Simulation summary

AuFePd₂ (P4/mmm) by DFT-r2SCAN → net spin moment 0.00 μ_B/atom
As₃Sn₃Y₁₀ (P6̄2m) by DFT-r2SCAN → formation energy -1.03 eV atom⁻¹
AuMnTe₂ (P2₁/m) by r2SCAN+rVV10 → EFG Vzz (Mn) -0.31 ×10²¹ V/m², EFG asymmetry parameter η at the Mn site 0.44, magnitude of the Mn quadrupole coupling constant 2.48 MHz, position of the highest-frequency peak in the manganese NQR spectrum 0.719 MHz
TlBa2PuO6 (C2/m) by r2SCAN shifted to the HSE06 gap → calculated onset energy in excess of the band gap Eg 0.22 eV, absorption threshold for vertical transitions at α = 10 μm⁻¹ 2.50 eV, direct absorption coefficient at 589 nm 0.00 per μm, photovoltaic efficiency limit of a 0.5 μm film from direct optical transitions 14.9 %
Sr4AgAuN (Cmcm) by DFT-r2SCAN → density of states at the Fermi energy 0.44 per eV per atom
Fe₂NbY (P4/mmm) by DFT-r2SCAN → PDOS(EF) of yttrium 4d orbitals per eV per atom of Y 0.77, PDOS(EF) of niobium 4d orbitals per eV per atom of Nb 0.59, PDOS(EF) of iron 3d orbitals per eV per atom of Fe 0.75
Cl₂Pb₂S (P3̄m1) by r2SCAN+rVV10 → barycentre of the filled part of the Cl 3p band referenced to the valence band edge Ev -2.60 eV
AlSn₃Zr₁₂ (P4/mmm) by DFT-r2SCAN → imaginary part of the interband dielectric function at 0.5 eV 84, imaginary part of the interband dielectric function at 0.75 eV 60, imaginary part of the interband dielectric function at 1 eV 44, imaginary part of the interband dielectric function at 1.25 eV 36, imaginary part of the interband dielectric function at 1.5 eV 30, imaginary part of the interband dielectric function at 2 eV 16
L12 Mn₃Rh by DFT-r2SCAN → reflectance (λ = 450 nm) 57 %, reflectance (λ = 550 nm) 60 %, reflectance (λ = 633 nm) 58 %, reflectance (λ = 650 nm) 59 %
BaF₅Ga (P2₁) by DFT-r2SCAN → elastic stiffness C11 110 GPa, elastic stiffness C12 43.5 GPa, elastic stiffness C13 48.5 GPa, elastic stiffness C22 52.9 GPa, elastic stiffness C23 33.5 GPa, elastic stiffness C33 89.2 GPa
NaEuCr2O8 (I-4) by DFT-r2SCAN → formation energy -2.22 eV atom⁻¹
lithium dihydrogen arsenate (LiH₂AsO₄) (Pna2₁) by DFT-r2SCAN → H–O nearest-neighbor distance 1.02 Å, As–O nearest-neighbor distance 1.65 Å, Li–O nearest-neighbor distance 1.95 Å
Ga₃Rh₄Sn (I4/mmm) by DFT-r2SCAN → occupation n_5s per Sn atom 1.1, centroid of the occupied Sn 5s PDOS (EF = 0) -9.09 eV, occupation n_5p per Sn atom 2.4, centroid of the occupied Sn 5p PDOS (EF = 0) -4.95 eV
As₂Ni₄Y (P4₂/mnm) by DFT-r2SCAN → bulk modulus K 160 GPa
HgI₆NpV (P312) by r2SCAN+U+rVV10 → formation energy -0.81 eV atom⁻¹
AgAl₄Au₅ (Immm) by DFT-r2SCAN → density of states at the Fermi level with spin-orbit coupling 0.28 per eV per atom